trigonal YOF, B replacing F (B(F))
functional: r²SCAN
closest boron–yttrium distance, charge state -4: 2.22 Å
B off-site displacement, q = -4: 0.03 Å